Calculated properties

PtRhMo (space group No. 107) / BEEF-vdW / mean density of states in a window of roughly ±0.2 eV centred on EF 0.831 states/eV per atom / mean Fermi velocity ⟨vF⟩ 4.775 10⁵ m/s
Ru2Mo3Nb4 (space group No. 164) / r2SCAN meta-GGA / mean density of states in a window of roughly ±0.2 eV centred on EF 0.627 states/eV per atom